Simulation summary

K2SmBiSe4 (P2/m) by r2SCAN+rVV10 → mean Bader basin volume V_Bader of K 21.4 Å³, mean Bader basin volume V_Bader of Sm 18.8 Å³, mean Bader basin volume V_Bader of Bi 23.8 Å³, mean Bader basin volume V_Bader of Se 38.3 Å³
Sr3Au2In (P4/mmm) by r²SCAN → mean Bader basin volume V_Bader of Sr 20.3 Å³, mean Bader basin volume V_Bader of Au 36.5 Å³, mean Bader basin volume V_Bader of In 42.8 Å³
IKMoO6 (P2_1/c, No. 14) by r²SCAN → mean Bader basin volume V_Bader of K 20.4 Å³, mean Bader basin volume V_Bader of Mo 9.1 Å³, mean Bader basin volume V_Bader of I 15.3 Å³, mean Bader basin volume V_Bader of O 15.9 Å³
Ta3Mo2 (I4/mmm) by r²SCAN → mean Bader basin volume V_Bader of Ta 16.3 Å³, mean Bader basin volume V_Bader of Mo 17.8 Å³
Mn4CoRu (Cmmm) by r²SCAN → mean Bader basin volume V_Bader of Mn 12.5 Å³, mean Bader basin volume V_Bader of Co 12.4 Å³, mean Bader basin volume V_Bader of Ru 16.9 Å³
C9H12CuN4O4 (P-1, No. 2) by r2SCAN+rVV10 → mean Bader basin volume V_Bader of Cu 11.5 Å³, mean Bader basin volume V_Bader of C 9.0 Å³, mean Bader basin volume V_Bader of O 17.3 Å³, mean Bader basin volume V_Bader of N 13.1 Å³, mean Bader basin volume V_Bader of H 4.7 Å³
Rh3SiZn2 (Cmmm, No. 65) by r²SCAN → mean Bader basin volume V_Bader of Rh 15.8 Å³, mean Bader basin volume V_Bader of Zn 10.3 Å³, mean Bader basin volume V_Bader of Si 9.7 Å³
Cu5Pt6 (P-1, No. 2) by r²SCAN → mean Bader basin volume V_Bader of Pt 16.4 Å³, mean Bader basin volume V_Bader of Cu 10.5 Å³
La2IrAuZn4 (Amm2) by r²SCAN → mean Bader basin volume V_Bader of La 21.8 Å³, mean Bader basin volume V_Bader of Ir 24.8 Å³, mean Bader basin volume V_Bader of Au 24.5 Å³, mean Bader basin volume V_Bader of Zn 17.0 Å³
Cs2SnO2 (P212121) by r2SCAN+rVV10 → mean Bader basin volume V_Bader of Cs 35.2 Å³, mean Bader basin volume V_Bader of Sn 29.4 Å³, mean Bader basin volume V_Bader of O 17.1 Å³
S10Ta4Ti (R3m, No. 160) by r2SCAN+rVV10 → mean Bader basin volume V_Bader of Ti 9.0 Å³, mean Bader basin volume V_Bader of Ta 12.6 Å³, mean Bader basin volume V_Bader of S 23.4 Å³
Au4Cu15Ge (P4/mmm, No. 123) by r²SCAN → mean Bader basin volume V_Bader of Cu 11.4 Å³, mean Bader basin volume V_Bader of Au 18.1 Å³, mean Bader basin volume V_Bader of Ge 14.8 Å³
Ge3Ta3V2 (P6_3/mcm, No. 193) by r²SCAN → mean Bader basin volume V_Bader of Ta 15.9 Å³, mean Bader basin volume V_Bader of V 10.6 Å³, mean Bader basin volume V_Bader of Ge 17.8 Å³
CaGeO3 (R-3, No. 148) by r²SCAN → mean Bader basin volume V_Bader of Ca 11.5 Å³, mean Bader basin volume V_Bader of Ge 6.4 Å³, mean Bader basin volume V_Bader of O 13.3 Å³
MgO3Sn (Pnma, No. 62) by r²SCAN → mean Bader basin volume V_Bader of Mg 5.1 Å³, mean Bader basin volume V_Bader of Sn 9.7 Å³, mean Bader basin volume V_Bader of O 13.4 Å³
Ca2In3La (Cmmm, No. 65) by r²SCAN → mean Bader basin volume V_Bader of Ca 15.5 Å³, mean Bader basin volume V_Bader of La 26.7 Å³, mean Bader basin volume V_Bader of In 39.3 Å³
tetragonal SrC2 (I4/mmm) by r²SCAN → mean Bader basin volume V_Bader of Sr 18.6 Å³, mean Bader basin volume V_Bader of C 19.3 Å³
CaCrMg2N4 (Pmn2_1, No. 31) by r²SCAN → mean Bader basin volume V_Bader of Ca 12.8 Å³, mean Bader basin volume V_Bader of Mg 5.4 Å³, mean Bader basin volume V_Bader of Cr 7.7 Å³, mean Bader basin volume V_Bader of N 18.3 Å³
La6SrTe8 (Fm-3m, No. 225) by r2SCAN+rVV10 → mean Bader basin volume V_Bader of Sr 19.9 Å³, mean Bader basin volume V_Bader of La 24.5 Å³, mean Bader basin volume V_Bader of Te 46.2 Å³
Br8Fe2Li (P-1, No. 2) by r2SCAN+U+rVV10 → mean Bader basin volume V_Bader of Li 4.0 Å³, mean Bader basin volume V_Bader of Fe 12.3 Å³, mean Bader basin volume V_Bader of Br 37.9 Å³
Ba5Ir2 (C2/c, No. 15) by r²SCAN → mean Bader basin volume V_Bader of Ba 36.1 Å³, mean Bader basin volume V_Bader of Ir 43.1 Å³
AuGa4Se7 (Pmn21) by r2SCAN+rVV10 → mean Bader basin volume V_Bader of Au 32.1 Å³, mean Bader basin volume V_Bader of Ga 14.7 Å³, mean Bader basin volume V_Bader of Se 32.0 Å³
ZrNb2Sn (Cmcm) by r²SCAN → mean Bader basin volume V_Bader of Zr 17.2 Å³, mean Bader basin volume V_Bader of Nb 18.5 Å³, mean Bader basin volume V_Bader of Sn 28.0 Å³
AuCaGa2Rh (P4/nmm, No. 129) by r²SCAN → mean Bader basin volume V_Bader of Ca 14.1 Å³, mean Bader basin volume V_Bader of Rh 24.4 Å³, mean Bader basin volume V_Bader of Au 25.0 Å³, mean Bader basin volume V_Bader of Ga 16.5 Å³
Sr2AgAl4Ge3 (P-4m2) by r²SCAN → mean Bader basin volume V_Bader of Sr 19.5 Å³, mean Bader basin volume V_Bader of Ag 28.1 Å³, mean Bader basin volume V_Bader of Al 12.7 Å³, mean Bader basin volume V_Bader of Ge 32.8 Å³
Al6Pd5Rh (Cmmm, No. 65) by r²SCAN → mean Bader basin volume V_Bader of Rh 23.2 Å³, mean Bader basin volume V_Bader of Pd 21.5 Å³, mean Bader basin volume V_Bader of Al 6.3 Å³
MgO10P2V2 (P1, No. 1) by r2SCAN+U → mean Bader basin volume V_Bader of Mg 5.0 Å³, mean Bader basin volume V_Bader of V 6.9 Å³, mean Bader basin volume V_Bader of P 2.8 Å³, mean Bader basin volume V_Bader of O 14.6 Å³
RbCr3S3 (P63/m) by r²SCAN → mean Bader basin volume V_Bader of Rb 28.1 Å³, mean Bader basin volume V_Bader of Cr 12.6 Å³, mean Bader basin volume V_Bader of S 29.4 Å³
MnSb2Ti4 (I4/mcm, No. 140) by r²SCAN → mean Bader basin volume V_Bader of Ti 12.2 Å³, mean Bader basin volume V_Bader of Mn 18.8 Å³, mean Bader basin volume V_Bader of Sb 33.0 Å³
S8Sr3V2 (R-3m, No. 166) by r²SCAN → mean Bader basin volume V_Bader of Sr 19.8 Å³, mean Bader basin volume V_Bader of V 9.4 Å³, mean Bader basin volume V_Bader of S 29.8 Å³
ordered CsTe0.5S0.5 (Pnma, No. 62) by r2SCAN+rVV10 → mean Bader basin volume V_Bader of Cs 38.7 Å³, mean Bader basin volume V_Bader of Te 49.0 Å³, mean Bader basin volume V_Bader of S 32.7 Å³
MnNi4Pt5 (Pmmm, No. 47) by r²SCAN → mean Bader basin volume V_Bader of Mn 9.7 Å³, mean Bader basin volume V_Bader of Ni 10.0 Å³, mean Bader basin volume V_Bader of Pt 17.0 Å³